Simulation summary

Within r²SCAN, a neutral Si-on-Sn antisite in GeSi3C3Sn (P3m1) (32-atom cell) is found to have a mean outward shift of the defect site's first shell of neighbours of -0.200 Å and a largest shift of a host atom of 0.229 Å.
ordered Ge₀.₉Si₀.₁ (R3m) was studied in LDA, where its energy of formation equals 0.01 eV/atom.
Within GGA-PBEsol, a neutral In-on-P antisite (site 1 of 5) in ordered In₀.₈Ga₀.₂P (Cm) (30-atom supercell, referenced to the pure elements) is found to have a defect formation energy of 2.73 eV.
Within MACE-MPA-0 (machine-learned potential), the (110) surface of AlSb (F-43m) (17.5 Å film) is found to have a surface energy of 0.53 J/m2.
Within GGA-PBE, In₂GaAlN₄(010) surface (Cm) (slab thickness = 8.4 Å) is found to have an ionization energy of 5.34 eV.
Within PET-MAD-S 1.6 (machine-learned potential), the neutral Te vacancy (next to 3 Mo) in ordered W₀.₅Mo₀.₅Te₂ (P6̄m2) (24-atom supercell, referenced to the pure elements) (remark: doubtful: it includes the strain energy of another functional's geometry) is found to have a defect formation energy of 2.57 eV.
Within GGA-PBE, the neutral S vacancy (site 1 of 6) in MgCd₃Zn₂S₆ (P3m1) (36-atom supercell, referenced to the pure elements) is found to have a defect formation energy of 2.93 eV.
N replacing O (site 2 of 4) in ordered Cd₀.₂₅Zn₀.₇₅O (P3m1) (sublattice concentration 1/16) was studied in PBE+D3(BJ) (remark: doubtful: it includes the strain energy of another functional's geometry), where its substitution energy equals 4.39 eV.
Hf₂CuAl₃ (Cm) was studied in GGA-PBEsol, where its calculated band gap equals 0.00 eV.
The (11-20) surface of alpha-GeTe (R3m) (10.4 Å film) was studied in GGA-PBE (remark: doubtful: it includes the strain energy of another functional's geometry), where its surface energy equals 0.25 J/m2.
Within GGA-PBEsol, the (001) surface of W2Mo (I4/mmm) (9.4 Å film) is found to have a mean distance to the nearest neighbour of 2.646 Å, a distance between the film's outermost nuclei of 7.525 Å and a shortest distance between two atoms of 2.614 Å.
The (110) surface of rutile (titanium dioxide) (slab thickness = 9.6 Å) was studied in rigid-ion Morse (force field), where its surface energy equals 1.71 J/m2. In experiments on TiO2 (rutile, P42/mnm), the mean surface energy is 2.2 J/m² (surface enthalpy).